MgSiB (R3m, rhombohedral)
functional: r²SCAN
computed band gap Eg: 0.00 eV

CaSi2O5 (P-1, triclinic)
functional: HSE06
computed band gap Eg: 6.94 eV